DFT results

We ran DD-r2SCAN on a silver-on-tin substitution in tetragonal rutile stannic oxide (most stable configuration of each charge state) (remark: not checked against measurements) and found that its (0/+) defect level above the top of the valence band is 1.33 eV, its pressure coefficient of the (+1/0) charge transition level with respect to the valence band edge is 16 meV/GPa and its pressure derivative of the (+1/0) level depth below the conduction-band minimum is 38 meV/GPa.
When cleavage fracture on (100) planes in In (indium) (I4/mmm, No. 139) (body-centred tetragonal structure, cut between atomic planes 1.61 Å apart) is calculated with r²SCAN (remark: in r2SCAN the structure is unstable, or nearly so, even before it's strained), the dangling-bond density of the as-cut surface is 36.9 per nm² and the longitudinal elastic constant normal to the plane is 59 GPa.
When Mo(NH2)I3(ads) on β-Mo2N(001) (Mo/N-term.) is calculated with rev-vdW-DF2 (remark: the program warned about an electronic state; close to its periodic image, so may depend on the cell's size; some starts fell apart, so it may be short-lived), the maximum N-H bond length within the adsorbate is 1.03 angstrom.
When an O vacancy near the interface, SiO2 on Si3N4 (z = 0.4 Å into a-SiO2 (z = 0 at interface 1), bonding neighbors: 2 Si) is calculated with HSE (remark: one site in one model; the carrier is trapped on other atoms nearby; this method missed its lab check), the charge transition level above the a-Si3N4 VBM for -1 → 0, at the fixed geometry of the initial charge state is 1.74 eV, the Franck-Condon shift in the final state of the -1 → 0 charge transition is 1.48 eV and the ΔQ (0/-1) is 3.3 amu^½ Å.